First-principles data

According to HSE06, rutile ZnF2 (P42/mnm) has a calculated band-gap energy of 5.92 eV. When it is measured, the band gap is 7.0 eV.

At the PBE level, layered LiMoO2 (R-3m, #166) shows a calculated band-gap energy of 0.00 eV.

According to PBE+D3(BJ), orthorhombic WMoSe3Te (Imm2, #44) has a calculated band-gap energy of 0.75 eV.

According to HSE06, an isolated sheet of ZrTiS6 (+3% in-plane biaxial strain) has a calculated band-gap energy of 1.64 eV.

According to HSE06@PBE, monoclinic Ga4Al2P5As (Cm, #8) (ε_biax = +2% in the (001) plane) has a calculated band-gap energy of 1.87 eV.

According to r2SCAN, wurtzite SiGe (P63mc, #186) (ε_biax = +4.5% in the (0001) plane) has a calculated band-gap energy of 0.00 eV. Experiment gives Si0.5Ge0.5 (alloy, amorphous) an optical gap of 1.45 eV (film, hydrogenated a-Si,Ge:H, about 50 at.% Ge, glow discharge, Tauc plot).

According to GW (G₀W₀@PBE), orthorhombic Al3P2As (Imm2, #44) has a calculated band-gap energy of 2.15 eV.

According to PBE+D3, rhombohedral In2SSeTe (R3m, #160) (using the Sb2SSeTe cell parameters) has a calculated band-gap energy of 0.00 eV.